Computed values

When cubic InSc7Ag8Cs16Br48 [Fm-3m] is calculated with HSEsol, the volume is 32.4 Å³ per atom.